With DFT-HSE06, we obtain for Ga migration by the interstitial mechanism in rhombohedral LaAlO3 (R-3c) (path: the lowest for long-range travel along one line, charge +3) (remark: rough, as the host's stress is far from linear; a rival form or path lies close; not checked against measurements) a lowest principal value of the saddle's elastic dipole less the ground state's orientation average (positive if it expands the crystal) of -4.9 eV, a middle principal value of the saddle's elastic dipole less the ground state's orientation average (positive if it expands the crystal) of -3.4 eV and a highest principal value of the saddle's elastic dipole less the ground state's orientation average (positive if it expands the crystal) of 28.5 eV.
With DFT-HSE06, we obtain for N migration by the interstitial mechanism in CaF2 (Fm-3m) (path: the lowest for long-range travel, charge +1) (remark: the supercell may bias an open shell's anisotropy; not checked against measurements) a lowest principal value of the saddle's elastic dipole less the ground state's orientation average (positive if it expands the crystal) of -2.8 eV, a middle principal value of the saddle's elastic dipole less the ground state's orientation average (positive if it expands the crystal) of 1.1 eV and a highest principal value of the saddle's elastic dipole less the ground state's orientation average (positive if it expands the crystal) of 1.1 eV.
With DFT-r2SCAN, we obtain for Pd<sub>i</sub> diffusion in A-La<sub>2</sub>O<sub>3</sub> (path: the lowest for long-range travel within one plane, charge +2) (remark: a rival form or path lies close; not checked against measurements) a lowest principal value of the saddle's elastic dipole less the ground state's orientation average (positive if it expands the crystal) of -1.5 eV, a middle principal value of the saddle's elastic dipole less the ground state's orientation average (positive if it expands the crystal) of 0.3 eV and a highest principal value of the saddle's elastic dipole less the ground state's orientation average (positive if it expands the crystal) of 12.0 eV.
Calculations on diffusion of Mg-site Ca via Mg vacancies in MgO (Fm-3m) (path: the lowest for long-range travel, charge -2) with DFT-r2SCAN (remark: not checked against measurements) yield a lowest principal value of the saddle's elastic dipole less the ground state's orientation average (positive if it expands the crystal) of -7.0 eV, a middle principal value of the saddle's elastic dipole less the ground state's orientation average (positive if it expands the crystal) of -3.8 eV and a highest principal value of the saddle's elastic dipole less the ground state's orientation average (positive if it expands the crystal) of 20.0 eV.
Calculations on Ag<sub>i</sub> diffusion in cubic AsGa (path: the lowest for long-range travel, charge +1) with DFT-HSE06 (remark: a rival form or path lies close; the same calculation in r2SCAN missed its lab check) yield a lowest principal value of the saddle's elastic dipole less the ground state's orientation average (positive if it expands the crystal) of -1.0 eV, a middle principal value of the saddle's elastic dipole less the ground state's orientation average (positive if it expands the crystal) of 3.2 eV and a highest principal value of the saddle's elastic dipole less the ground state's orientation average (positive if it expands the crystal) of 3.2 eV.
Calculations on Zn<sub>i</sub> diffusion in cubic O<sub>3</sub>Sc<sub>2</sub> (Ia-3) (path: the lowest for long-range travel, charge +2) with DFT-r2SCAN (remark: not checked against measurements) yield a lowest principal value of the saddle's elastic dipole less the ground state's orientation average (positive if it expands the crystal) of -1.4 eV, a middle principal value of the saddle's elastic dipole less the ground state's orientation average (positive if it expands the crystal) of 8.7 eV and a highest principal value of the saddle's elastic dipole less the ground state's orientation average (positive if it expands the crystal) of 10.7 eV.
With DFT-r2SCAN, we obtain for He migration by the interstitial mechanism in BN (F-43m) (path: the lowest for long-range travel, charge 0) (remark: not checked against measurements) a lowest principal value of the saddle's elastic dipole less the ground state's orientation average (positive if it expands the crystal) of -10.4 eV, a middle principal value of the saddle's elastic dipole less the ground state's orientation average (positive if it expands the crystal) of 10.9 eV and a highest principal value of the saddle's elastic dipole less the ground state's orientation average (positive if it expands the crystal) of 10.9 eV.
Calculations on diffusion of N-site P via N vacancies in WC-type NTa (path: the lowest for long-range travel within one plane) with RPBE (remark: a rival form or path lies close; a doubtful electronic state; not checked against measurements) yield a lowest principal value of the saddle's elastic dipole less the ground state's orientation average (positive if it expands the crystal) of -0.2 eV, a middle principal value of the saddle's elastic dipole less the ground state's orientation average (positive if it expands the crystal) of -0.2 eV and a highest principal value of the saddle's elastic dipole less the ground state's orientation average (positive if it expands the crystal) of 10.6 eV.